Calculated properties

At the GGA-PBEsol level, IrAgCs$_{2}$Cl$_{6}$ (P$\bar{3}$m1) shows an average volume per atom of 29.1 Å3/atom.

According to M11-L, ordered Cs$_{0.5}$K$_{0.5}$HI$_{2}$ (I422) has an electron band mass of 0.46 m_0.

According to HSE06+D3(BJ), NiYNS (R$\bar{3}$m) has a formation energy of -0.77 eV/atom.

According to GGA-PBEsol, YInSc$_{3}$N$_{5}$ (Imm2) (remark: doubtful) has a static k value of 55.5.

According to r2SCAN+SOC, HfZrTa2Si2 (Fmm2) has a density of states within about 0.2 eV of the Fermi energy of 0.535 states/eV per atom.

According to HSE06, In$_{2}$BaTe$_{4}$ (I422) has a calculated band-gap energy of 1.62 eV.

At the PET-OMAD-S (machine-learned potential) level, ordered Y$_{3}$Zn$_{2}$Al$_{0.5}$Ga$_{0.5}$ (C2/m) shows an average volume per atom of 22.0 Å3/atom.

According to HSE06, FeMn$_{3}$Co$_{4}$ (Im$\bar{3}$m) has a calculated band-gap energy of 0.00 eV.